First-principles data

* single Rh atom adsorbed on clean InP(110): r2SCAN+rVV10 distance to the nearest P atom (at the easiest hop's saddle) 2.25 Å, height above the clean surface's outermost atom (at the easiest hop's saddle) -0.40 Å, Bader charge (at the easiest hop's saddle) -0.27 e, magnitude of its Hirshfeld spin moment (at the easiest hop's saddle) 0.56 μB